Calculated properties

formula, space group, measured, method, result
CrCd2O4, Fd-3m, -, DFT-PBE, crystal density 5.89 g/cm3; energy relative to the most stable decomposition products 95 meV per atom; crystal binding energy relative to isolated atoms 3.91 eV per atom
La2CaS4, I-42d, La2CaS4 (phase not stated): density = 4.53 g/cm³ (cubic), DFT-r2SCAN, crystal density 4.49 g/cm3; energy relative to the most stable decomposition products 14 meV per atom; crystal binding energy relative to isolated atoms 5.60 eV per atom
Nb3Se2I4, Cc, -, r2SCAN+rVV10, crystal density 6.08 g/cm3; crystal binding energy relative to isolated atoms 4.24 eV per atom
FeLi2SiO4, Imma, -, r2SCAN+U, crystal density 3.14 g/cm3; energy relative to the most stable decomposition products 46 meV per atom
MgCuLuTe3, R3m, -, DFT-r2SCAN, crystal density 6.51 g/cm3; energy relative to the most stable decomposition products 83 meV per atom; crystal binding energy relative to isolated atoms 3.73 eV per atom
half-Heusler BiPdY, -, -, DFT-PBE, crystal density 8.81 g/cm3; energy relative to the most stable decomposition products -140 meV per atom; crystal binding energy relative to isolated atoms 4.43 eV per atom; DOS(E_F) 0.01 per eV per atom
ReTaY2N6, C2, -, DFT-r2SCAN, crystal density 6.79 g/cm3; energy relative to the most stable decomposition products -6 meV per atom; crystal binding energy relative to isolated atoms 6.44 eV per atom
InCsS2, I4/mcm, -, DFT-PBE, crystal density 4.06 g/cm3; energy relative to the most stable decomposition products 70 meV per atom; crystal binding energy relative to isolated atoms 3.20 eV per atom
K2Te2O7, Imma, -, DFT-r2SCAN, crystal density 4.86 g/cm3; energy relative to the most stable decomposition products -13 meV per atom; crystal binding energy relative to isolated atoms 3.74 eV per atom
Rh3Ce2Ge5, Ibam, -, DFT-r2SCAN, crystal density 8.59 g/cm3; energy relative to the most stable decomposition products -20 meV per atom; crystal binding energy relative to isolated atoms 5.23 eV per atom; DOS(E_F) 0.72 per eV per atom
Fe2TaLiH6, Fm-3m, -, DFT-r2SCAN, crystal density 7.31 g/cm3; crystal binding energy relative to isolated atoms 3.30 eV per atom
CdRb2I4, Fd-3m, -, r2SCAN+rVV10, crystal density 3.88 g/cm3; energy relative to the most stable decomposition products 70 meV per atom; crystal binding energy relative to isolated atoms 2.48 eV per atom
PdRb4C16Cl6, Cm, -, r2SCAN+rVV10, crystal density 2.88 g/cm3; crystal binding energy relative to isolated atoms 5.89 eV per atom; DOS(E_F) 0.003 per eV per atom
ScLi3Sb2, P-3m1, -, DFT-r2SCAN, crystal density 4.35 g/cm3; energy relative to the most stable decomposition products 11 meV per atom; crystal binding energy relative to isolated atoms 3.17 eV per atom; DOS(E_F) 0.06 per eV per atom
TlSbO3, R-3, -, DFT-r2SCAN, crystal density 6.79 g/cm3; energy relative to the most stable decomposition products -101 meV per atom; crystal binding energy relative to isolated atoms 4.03 eV per atom
Si2O3I2, Cm, -, DFT-PBE, crystal density 2.74 g/cm3; energy relative to the most stable decomposition products 40 meV per atom; crystal binding energy relative to isolated atoms 4.90 eV per atom